When Sn substituting for Al (site 3 of 4) in Ga3Al4As4Sb3 in Cm (1 in 12) is calculated with DFT-r2SCAN (remark: doubtful), the total spin moment per cell is 0.250 μB and the maximum local spin moment is 0.040 μB.
We ran DFT-r2SCAN on Nb substituting for Zr (Nb_Zr) (site 1 of 2) in Zr3HfO8 in I-42m (1 of 12 replaced) and found that its total spin moment per cell is 1 μB.
When As substituting for Se in MgZnSSe in Pmm2 (12.5% As) is calculated with DFT (LDA), the total spin moment per cell is 1 μB and the maximum local spin moment is 0.548 μB.
We ran DFT-r2SCAN on the neutral Al vacancy (V_Al) (site 3 of 6) in Al3GaAs4 in Pm (supercell size: 32 atoms) (remark: doubtful: the moment doesn't fit the electron count, so bands are partly filled on this k-mesh) and found that its total spin moment per cell is 1.111 μB and its maximum local spin moment is 0.219 μB.
We ran DFT-r2SCAN on a neutral Sc vacancy (site 3 of 3) in Sc3AlInN5 in Cm (30-atom cell) (remark: doubtful: the moment doesn't fit the electron count, so bands are partly filled on this k-mesh) and found that its total spin moment per cell is 2.25 μB and its maximum local spin moment is 0.316 μB.
When the neutral Ga vacancy (V_Ga) in GaInSSe in P-3m1 (supercell size: 32 atoms) is calculated with PBE+D3(BJ) (remark: doubtful), the total spin moment per cell is 0.032 μB and the maximum local spin moment is 0.003 μB.
We ran DFT (LDA) on Sb substituting for Se (Sb_Se) (next to 3 Hf) in ZrHfSe4 in P-3m1 (1 of 16 replaced) (remark: doubtful) and found that its total spin moment per cell is 0.203 μB and its maximum local spin moment is 0.043 μB.
When the neutral S vacancy (V_S) (site 3 of 4) in MoSTe in P3m1 (supercell size: 36 atoms) is calculated with DFT (LDA) (remark: doubtful: the moment doesn't fit the electron count, so bands are partly filled on this k-mesh), the total spin moment per cell is 1.093 μB and the maximum local spin moment is 0.331 μB.
We ran DFT-HSE06 on the neutral Cl vacancy (V_Cl) (site 1 of 3) in RbCs5Cl6 in P-3m1 (supercell size: 36 atoms) (remark: doubtful) and found that its total spin moment per cell is 1 μB.
When C substituting for N (C_N) (next to 2 Al and 2 In) in AlGa2In2N5 in Imm2 (10% C doping) is calculated with DFT (LDA) (remark: doubtful), the total spin moment per cell is 0.002 μB and the maximum local spin moment is 0.001 μB.
We ran DFT (LDA) on the neutral Li vacancy (V_Li) (next to 8 Li) in Li3As in Fm-3m (supercell size: 64 atoms) (remark: doubtful) and found that its total spin moment per cell is 0.002 μB and its maximum local spin moment is 0.000 μB.
We ran revPBE+D3(BJ) on Mg substituting for Al (Mg_Al) (site 5 of 5) in Al5InN6 in P3m1 (6.67% Mg doping) (remark: doubtful) and found that its total spin moment per cell is 0.000 μB and its maximum local spin moment is 0.000 μB.